First-principles data

TiN (titanium(III) nitride) (Fm-3m), (100) cleavage through a layer of substitutional Ir on Ti sites, Ir coverage 2.79 nm⁻², i.e. 1 per 4 surface primitive cells, neutral supercell, 2.12 Å interplanar spacing at the cut, both fracture faces terminated by Ti and N / RPBE on rescaled r²SCAN geometries (remark: not checked against measurements; may be of another magnetic state) / change in the work of rigid separation from the pure host value, per iridium atom -1.34 eV / critical stress σc for rigid cleavage, estimated at the r²SCAN peak-stress opening 23.6 GPa / relative change in cohesive strength vs. the pure crystal (estimated at the r2SCAN peak-stress separation) -12.5 %